crystal & symmetry & case & theory & remark & γ_surf [J/m2] \\
\hline
CeRu2Si2 & I4/mmm & (100) surface, 4.2 Å film & PET-OMat-S (machine-learned potential) & - & 1.9 \\
Na2Au3 & Immm & (100) surface, 7.1 Å film & PBE & - & 0.6 \\
Ca4P2O & I4/mmm & (100) surface, 6.8 Å film & r2SCAN & - & 1.1 \\
(100) TaVN2 surface & #44 & slab thickness = 5.7 Å & MACE-MPA-0 (machine-learned potential) & - & 1.9 \\
Rb2NiF6 & Fm-3m & (110) surface, 11.9 Å film & PBE & doubtful: it includes the strain energy of another functional's geometry & 0.2 \\
(111) L12 MnNi3 surface & #221 & slab thickness = 8.2 Å & PBEsol & doubtful: it includes the strain energy of another functional's geometry & 2.4 \\
(10-10) MgCd2O3 surface & #164 & slab thickness = 5.6 Å & PBE & - & 1.1 \\
RuCoSi2Sb2 & R3m & (11-20) surface, 6.2 Å film & PBEsol & - & 0.7 \\